Crystal & Case & Theory & Remark & Initial-state O 1s binding-energy shift (relative to its element's mean in the defect-free film) [eV] & Initial-state O 1s binding-energy shift (relative to the same atom without the defect) [eV] \\
\hline
InGaZnO$_4$ in a low-density amorphous state at 5.24 g/cm³ & O atom (neighbours Zn at 1.96 Å (which has 4 O), Zn at 1.98 Å (4 O), In at 2.19 Å (6 O), In at 2.22 Å (4 O); 2.51 Å from the defect) at an O vacancy (charge 0; the missing O was bonded to 2 In and 1 Zn; nearest metals In at 1.6 Å, In at 1.7 Å, Zn at 2.2 Å, Ga at 3.2 Å and Zn at 3.3 Å) & r2SCAN meta-GGA & not checked against measurements; a learned potential made the glass; with the core hole its sign may differ & 0.15 & 0.46 \\